Calculated properties

G0W0 with spin-orbit coupling predicts that Sn8Si4TeSe5S10 (P1) has a theoretical band gap of 2.37 eV.

r2SCAN predicts that Co8As (I4/mmm) has a theoretical band gap of 0.00 eV.

r2SCAN+rVV10 gives Cd2HgS3 (I-4m2, no. 119) a theoretical band gap of 0.86 eV.

HSE06 gives TaLiI6 (R-3, no. 148) a theoretical band gap of 1.36 eV.

r2SCAN+rVV10 gives AlCu (Pm-3m, no. 221) a theoretical band gap of 0.00 eV. Measurements on AlCu (body-centered orthorhombic) find a band gap of 0 eV (metallic, no gap).

r2SCAN gives Tc4CrSi3 (I4/mcm, no. 140) a theoretical band gap of 0.00 eV.

HSEsol gives Ag3HgPO4 (P2) a theoretical band gap of 0.15 eV.

HSE06 predicts that Al3KGeSb2 (Pnnm, no. 58) has a theoretical band gap of 1.26 eV.